HSEsol predicts that Rb3K3Se4Cl2 (P-62m) has a calculated band gap of 1.79 eV.